Calculated properties

| formula | symmetry | functional | remark | result |
|---|---|---|---|---|
| TaTiSi | I4/mmm, No. 139 | r²SCAN | - | lowest optical phonon at the zone centre (negative if imaginary) 99.63 cm⁻¹ |
| Ca3Mg2Cu2P4 | P-3m1 | MACE-MPA-0 (machine-learned potential) | without LO-TO splitting | highest zone-center phonon 348 cm⁻¹ |